{"compound": "tetragonal AgTaHf", "space_group": "P4/nmm", "method": "optB88-vdW", "density of states within about 0.4 eV of the Fermi energy [states/eV per atom]": 0.811}
{"compound": "orthorhombic Zr3SiC", "space_group": "Cmcm", "system": "arsenic at the silicon position (AsSi), 25% As", "method": "vdW-DF", "density of states within about 0.4 eV of the Fermi energy [states/eV per atom]": 0.587}
{"compound": "CaLa2Bi9", "space_group": "P4/mmm", "system": "neutral B interstitial, 24-atom cell", "method": "BEEF-vdW", "density of states within about 0.4 eV of the Fermi energy [states/eV per atom]": 0.518}
{"compound": "Ca2Pt7GaP3", "space_group": "F222", "method": "GGA-PBEsol", "remark": "doubtful: it relaxed to a cell whose proportions differ from the given one's by over 8%", "density of states within about 0.4 eV of the Fermi energy [states/eV per atom]": 0.341}
{"compound": "C11b PdTi2", "system": "sodium at the titanium position (NaTi), 1 in 18", "method": "HSE", "density of states within about 0.4 eV of the Fermi energy [states/eV per atom]": 0.563}
{"compound": "Fr2WF6", "space_group": "Fm-3m", "system": "Nb substituting for W, 1 in 4", "method": "GGA-PBEsol", "density of states within about 0.4 eV of the Fermi energy [states/eV per atom]": 0.928}
{"compound": "tetragonal AlGa2CuSr", "space_group": "I-4m2", "method": "GGA-PBEsol", "density of states within about 0.4 eV of the Fermi energy [states/eV per atom]": 0.369}
{"compound": "tetragonal Ni4Y2GeSb3", "space_group": "P-4m2", "system": "tin at the antimony position (SnSb) (4-fold site), 1 in 12", "method": "r2SCAN+SOC", "density of states within about 0.4 eV of the Fermi energy [states/eV per atom]": 0.461}
{"compound": "tetragonal Ga3CrTi4", "space_group": "I4/mmm", "system": "tantalum at the titanium position (TaTi), 1 in 16", "method": "r2SCAN+SOC", "density of states within about 0.4 eV of the Fermi energy [states/eV per atom]": 0.641}
{"compound": "Ta2NbIr", "space_group": "P42/mmc", "system": "neutral Ta vacancy, 32-atom cell", "method": "GGA-PBEsol", "density of states within about 0.4 eV of the Fermi energy [states/eV per atom]": 0.688}
{"compound": "orthorhombic Cu2K3O4", "space_group": "Cmcm", "method": "GGA-PBEsol", "density of states within about 0.4 eV of the Fermi energy [states/eV per atom]": 0.307, "spin polarisation in the vicinity of the Fermi level [%]": 47.97, "largest atomic spin magnetic moment [μ_B]": 0.361}
{"compound": "infinite-layer CuCaO2", "system": "zirconium at the calcium position (ZrCa), 1 in 8", "method": "GGA-PBEsol", "density of states within about 0.4 eV of the Fermi energy [states/eV per atom]": 0.162}
{"compound": "B2 IrAl", "space_group": "Pm-3m", "system": "Sb substituting for Al, 1 in 16", "method": "DFT-LDA", "density of states within about 0.4 eV of the Fermi energy [states/eV per atom]": 0.553}
{"compound": "CuNiO2", "space_group": "P63/mmc", "system": "Mn substituting for Ni, 1 in 8", "method": "mBEEF", "density of states within about 0.4 eV of the Fermi energy [states/eV per atom]": 0.364, "spin polarisation in the vicinity of the Fermi level [%]": 94.43, "total spin magnetic moment of the cell [μ_B]": 11, "largest atomic spin magnetic moment [μ_B]": 2.921}
{"compound": "hexagonal Sn2Pd6Sc", "space_group": "P-62m", "system": "neutral scandium antisite on the palladium site (ScPd) (13-fold site), 27-atom cell", "method": "DFT-LDA", "density of states within about 0.4 eV of the Fermi energy [states/eV per atom]": 0.338}
{"compound": "orthorhombic In3Ag13", "space_group": "Amm2", "system": "mercury at the indium position (HgIn) (next to 11 Ag and 1 In), 1 in 6", "method": "r2SCAN-L", "remark": "doubtful", "density of states within about 0.4 eV of the Fermi energy [states/eV per atom]": 0.261}
{"compound": "tetragonal Rh2CaSrGe2", "space_group": "P4mm", "system": "tantalum at the calcium position (TaCa), 1 in 4", "method": "r2SCAN+D3(BJ)-ATM+SOC", "density of states within about 0.4 eV of the Fermi energy [states/eV per atom]": 0.503}
{"compound": "hexagonal Al6Pt4Ca", "space_group": "P-6m2", "method": "BEEF-vdW", "density of states within about 0.4 eV of the Fermi energy [states/eV per atom]": 0.360}
{"compound": "tetragonal Sn5Mo", "space_group": "I4/mcm", "system": "neutral molybdenum antisite on the tin site (MoSn) (9-fold site), 24-atom cell", "method": "r²SCAN", "density of states within about 0.4 eV of the Fermi energy [states/eV per atom]": 0.433}
{"compound": "tetragonal Co3Ru3Ta2", "space_group": "P-4m2", "method": "DFT-LDA", "density of states within about 0.4 eV of the Fermi energy [states/eV per atom]": 1.132}
{"compound": "tetragonal Zr5C2N3", "space_group": "I4/mmm", "method": "DFT-LDA", "density of states within about 0.4 eV of the Fermi energy [states/eV per atom]": 0.273}
{"compound": "Fe5Ni3", "space_group": "R3m", "system": "Mo substituting for Fe (site 2 of 5), 5% Mo", "method": "BEEF-vdW", "remark": "doubtful", "density of states within about 0.4 eV of the Fermi energy [states/eV per atom]": 1.115, "spin polarisation in the vicinity of the Fermi level [%]": -51.29, "total spin magnetic moment of the cell [μ_B]": 53.61, "largest atomic spin magnetic moment [μ_B]": 2.595}
{"compound": "tetragonal ZnPt9Ti2", "space_group": "P4/mmm", "method": "r2SCAN+D3(BJ)-ATM", "density of states within about 0.4 eV of the Fermi energy [states/eV per atom]": 0.493}
{"compound": "Ag2Cu", "space_group": "P3m1", "system": "Cd substituting for Ag (site 3 of 6), 1 in 24", "method": "HSE", "density of states within about 0.4 eV of the Fermi energy [states/eV per atom]": 0.228}